## Sr2Au3Ga4Sb (C222), Zn substituting for Ga (site 1 of 3), 1 in 12
MACE-MPA-0 (machine-learned potential) results
energy of substitution: 0.23 eV

## YCo2AlC (Cmcm, orthorhombic), Rh-on-Co substitution, 1 in 12
PBEsol results
energy of substitution: -0.51 eV